Calculations on a scandium-on-magnesium substitution (ScMg) in C15 MgZn2 (substituted fraction x = 1/8) with PBEsol yield a density of states within about 0.4 eV of the Fermi energy of 0.313 states/eV per atom. With PBE, we obtain for Hf2CH [R-3m] a density of states within about 0.4 eV of the Fermi energy of 0.456 states/eV per atom. With PBE, we obtain for a neutral vacancy on the carbon sublattice (VC) (site 1 of 7) in Si8C7Ge [Pm] (32-atom host supercell) a density of states within about 0.4 eV of the Fermi energy of 0.098 states/eV per atom. Calculations on ordered TiTe0.25S0.75 [P-6m2] with PBEsol yield a density of states within about 0.4 eV of the Fermi energy of 0.634 states/eV per atom. With LAK, we obtain for Zr2NbC3 [Immm] a density of states within about 0.4 eV of the Fermi energy of 0.235 states/eV per atom. With PBEsol, we obtain for a carbon-on-nitrogen substitution (CN) in epsilon-Fe3N (25% C substitution) a density of states within about 0.4 eV of the Fermi energy of 0.909 states/eV per atom, a degree of spin polarisation around E_F of -32.24 %, a net spin magnetization integrated over the cell of 22.83 μB and a max. atomic spin moment m_s of 1.933 μB. With PBEsol, we obtain for Sn3Ge [I-42d] a density of states within about 0.4 eV of the Fermi energy of 0.475 states/eV per atom and a ΔH_mix from the I41/amd end members Sn and Ge of 14.54 meV per atom. Calculations on a germanium-on-aluminum substitution (Ge_Al) (next to 6 Al and 6 V) in TiV3Al2C2 [P3m1] (substituted fraction x = 1/8) with r2SCAN+SOC yield a density of states within about 0.4 eV of the Fermi energy of 0.510 states/eV per atom.